Computed values

HSE06 gives the (F_O + Li_Zn) complex in indium gallium zinc oxide [P2/m] (ordered rows of gallium and zinc, defect charge +1, total spin 1/2, oxygen site surrounded by 3 In and 1 Zn at 2.12 Å on average, pseudo-Cs symmetry) a net spin on all the F atoms of 0.00 electrons, a net spin on all the Ga atoms of -0.02 electrons, a net spin on all the In atoms of 0.00 electrons, a net spin on all the Li atoms of 0.00 electrons, a net spin on all the O atoms of 1.01 electrons and a net spin on all the Zn atoms of 0.01 electrons.